Within AFQMC on cohesion (with the RPA's size correction), rutile GeO2 is found to have a cohesive energy by AFQMC of 5.07 eV per atom and a share of the cohesive energy that comes from correlation of 44 %. In experiments on it, the cohesive energy is 4.9919 eV per atom (tetragonal, 0 K).